First-principles data

Crystal, Case, Method, Remark, "ε_∞,⊥", out-of-plane optical dielectric constant (parallel to c)
wurtzite Al0.75Sc0.25N with Zr on 18.8% of the cation sites and compensating vacancies on 6.25% of the cation sites, "stress-free, one quasi-random Al24Sc12Zr9N48 cell", hybrid DFT (HSE06), the same calculation in r2SCAN+rVV10 missed its lab check, 5.24, 5.56
Y-doped wurtzite AlN with Y on 8.33% of cation sites, "cell and ions relaxed to zero stress, single Al₄₄Y₄N₄₈ SQS cell", DFT (r2SCAN), the same calculation in r2SCAN+rVV10 missed its lab check, 4.44, 4.61
La-doped wurtzite Al₀.₆₇Sc₀.₃₃N with La on 4.17% of cation sites, "cell and ions relaxed to zero stress, single Al₃₀Sc₁₆La₂N₄₈ SQS cell", r2SCAN+rVV10, this method missed its lab check, 5.22, 5.39
wurtzite GaN with 4.17% Sr and 4.17% Sn on the cation sublattice, "cell and ions relaxed to zero stress, single Ga₄₄Sr₂Sn₂N₄₈ SQS cell", DFT-LDA, the same calculation in r2SCAN+rVV10 missed its lab check, 5.93, 6.09
wurtzite AlN with 4.17% Be and 4.17% Zr on the cation sublattice, "cell and ions relaxed to zero stress, single Al₄₄Be₂Zr₂N₄₈ SQS cell", DFT (r2SCAN), the same calculation in r2SCAN+rVV10 missed its lab check, 4.37, 4.58
wurtzite AlN with In on 16.7% of the cation sites, "(0001) film at 0% biaxial strain, one quasi-random Al40In8N48 cell", DFT (PBEsol), the same calculation in r2SCAN+rVV10 missed its lab check, 4.98, 5.23
Ga-doped wurtzite Al₀.₆₇Sc₀.₃₃N with Ga on 8.33% of cation sites, "(0001) layer biaxially strained by +2%, one Al₂₈Sc₁₆Ga₄N₄₈ quasirandom cell, no configurational averaging", DFT-LDA, the same calculation in r2SCAN+rVV10 missed its lab check, 5.52, 5.88
B-doped wurtzite GaN with B on 8.33% of cation sites, "(0001) layer biaxially strained by -2%, one Ga₄₄B₄N₄₈ quasirandom cell, no configurational averaging", r2SCAN+rVV10, this method missed its lab check, 5.23, 5.59
wurtzite GaN with 8.33% Sr and 8.33% Si on the cation sublattice, "cell and ions relaxed to zero stress, single Ga₄₀Sr₄Si₄N₄₈ SQS cell", r2SCAN+rVV10, this method missed its lab check, 5.52, 5.68
In-doped wurtzite GaN with In on 33.3% of cation sites, "(0001) layer biaxially strained by -1%, one Ga₃₂In₁₆N₄₈ quasirandom cell, no configurational averaging", DFT-LDA, the same calculation in r2SCAN+rVV10 missed its lab check, 6.45, 6.74
wurtzite AlN with 8.33% Li and 8.33% P on the cation sublattice, "cell and ions relaxed to zero stress, single Al₄₀Li₄P₄N₄₈ SQS cell", r2SCAN+rVV10, this method missed its lab check, 4.31, 4.54
wurtzite Al₀.₆₇Sc₀.₃₃N alloyed with Mg at 8.33% of the metal sites and O at 8.33% of the non-metal sites, "cell and ions relaxed to zero stress, single Al₂₈Sc₁₆Mg₄N₄₄O₄ SQS cell", DFT (r2SCAN), the same calculation in r2SCAN+rVV10 missed its lab check, 4.84, 5.05
Mg-doped wurtzite ZnO with Mg on 66.7% of cation sites, "(0001) layer biaxially strained by 0%, one Mg₃₂Zn₁₆O₄₈ quasirandom cell, no configurational averaging", DFT-LDA, the same calculation in r2SCAN+rVV10 missed its lab check, 3.42, 3.50
La-doped wurtzite Al₀.₆₇Sc₀.₃₃N with La on 12.5% of cation sites, "cell and ions relaxed to zero stress, single Al₂₆Sc₁₆La₆N₄₈ SQS cell", hybrid DFT (HSE06), the same calculation in r2SCAN+rVV10 missed its lab check, 5.25, 5.40
w-AlN with 8.33% P on the anion sublattice, "Al₄₈P₄N₄₄ supercell, zero stress", DFT (PBEsol), the same calculation in r2SCAN+rVV10 missed its lab check, 5.03, 5.40
"wz-AlN with O impurities on 12.5% of anion lattice sites, compensated by vacancies on 4.17% of cation lattice sites", "Al₄₆N₄₂O₆ supercell, zero stress", DFT (PBEsol), the same calculation in r2SCAN+rVV10 missed its lab check, 4.30, 4.50
wurtzite Al₀.₇₅Sc₀.₂₅N with 2.08% Mg and 2.08% Zr on the cation sublattice, "cell and ions relaxed to zero stress, single Al₃₄Sc₁₂ZrMgN₄₈ SQS cell", DFT (r2SCAN), the same calculation in r2SCAN+rVV10 missed its lab check, 4.85, 5.07
Sc-doped wurtzite GaN with Sc on 16.7% of cation sites, "(0001) layer biaxially strained by +3%, one Ga₄₀Sc₈N₄₈ quasirandom cell, no configurational averaging", r2SCAN+rVV10, this method missed its lab check, 5.80, 5.84
wurtzite AlN with 8.33% Mg and 8.33% Zr on the cation sublattice, "(0001) layer biaxially strained by +2%, one Al₄₀Mg₄Zr₄N₄₈ quasirandom cell, no configurational averaging", DFT (r2SCAN), the same calculation in r2SCAN+rVV10 missed its lab check, 4.60, 4.82
wurtzite GaN with 4.17% Mg and 4.17% Zr on the cation sublattice, "cell and ions relaxed to zero stress, single Ga₄₄Mg₂Zr₂N₄₈ SQS cell", r2SCAN+rVV10, this method missed its lab check, 5.47, 5.65
Dy-doped wurtzite AlN with Dy on 4.17% of cation sites, "cell and ions relaxed to zero stress, single Al₄₆Dy₂N₄₈ SQS cell", r2SCAN+rVV10, this method missed its lab check, 4.34, 4.52
wurtzite ZnO with hafnium substituted on 4.17% of cation sites and a compensating cation-vacancy concentration of 4.17% of cation sites, "cell and ions relaxed to zero stress, single Zn₄₄Hf₂O₄₈ SQS cell", r2SCAN+rVV10, this method missed its lab check, 4.27, 4.34
Y-doped wurtzite GaN with Y on 16.7% of cation sites, "(0001) layer biaxially strained by -2%, one Ga₄₀Y₈N₄₈ quasirandom cell, no configurational averaging", DFT (r2SCAN), the same calculation in r2SCAN+rVV10 missed its lab check, 5.64, 5.86
wurtzite GaN with Y on 8.33% of the cation sites, "(0001) film at -3% biaxial strain, one quasi-random Ga44Y4N48 cell", DFT-LDA, the same calculation in r2SCAN+rVV10 missed its lab check, 5.74, 6.11
Ga-doped wurtzite Al₀.₇₅Sc₀.₂₅N with Ga on 8.33% of cation sites, "cell and ions relaxed to zero stress, single Al₃₂Sc₁₂Ga₄N₄₈ SQS cell", hybrid DFT (HSE06), the same calculation in r2SCAN+rVV10 missed its lab check, 4.67, 4.87
Sb-doped wurtzite AlN with Sb on 25% of cation sites, "cell and ions relaxed to zero stress, single Al₃₆Sb₁₂N₄₈ SQS cell", DFT (r2SCAN), the same calculation in r2SCAN+rVV10 missed its lab check, 6.88, 7.50
wurtzite Al0.75Sc0.25N with Y on 16.7% of the cation sites, "(0001) film at +3% biaxial strain, one quasi-random Al28Sc12Y8N48 cell", DFT (r2SCAN), the same calculation in r2SCAN+rVV10 missed its lab check, 5.27, 5.52
wurtzite ZnO with Be on 16.7% of the cation sites, "stress-free, one quasi-random Zn40Be8O48 cell", DFT (r2SCAN), the same calculation in r2SCAN+rVV10 missed its lab check, 3.97, 4.06
wurtzite AlN with Lu on 50% of the cation sites, "stress-free, one quasi-random Al24Lu24N48 cell", DFT-LDA, the same calculation in r2SCAN+rVV10 missed its lab check, 5.81, 6.14
wurtzite GaN with 12.5% Sr and 12.5% Hf on the cation sublattice, "cell and ions relaxed to zero stress, single Ga₃₆Sr₆Hf₆N₄₈ SQS cell", DFT (r2SCAN), the same calculation in r2SCAN+rVV10 missed its lab check, 5.88, 6.00
wurtzite AlN with Er on 25% of the cation sites, "stress-free, one quasi-random Al36Er12N48 cell", DFT (r2SCAN), the same calculation in r2SCAN+rVV10 missed its lab check, 4.90, 5.03
B-doped wurtzite GaN with B on 4.17% of cation sites, "(0001) layer biaxially strained by -2%, one Ga₄₆B₂N₄₈ quasirandom cell, no configurational averaging", r2SCAN+rVV10, this method missed its lab check, 5.23, 5.58